DFT results

1. SrCd3S4 in P4/mmm, tetragonal: r2SCAN+D3(BJ) (remark: without LO-TO splitting) highest phonon wavenumber at q = 0 (without LO–TO splitting) 302 cm-1
2. KAlS2 in R-3m, rhombohedral: GGA-PBEsol mean atomic volume 20.1 Å3/atom
3. orthorhombic BaSi2 in Pnma, orthorhombic, biaxially strained by -0.8% in the (010) plane: GGA-PBEsol (remark: doubtful) static relative permittivity 20.6
4. Ga4Se3S5 in P1, -1.2% biaxial strain in the (001) plane: mBJ calculated minimum direct band gap 1.830 eV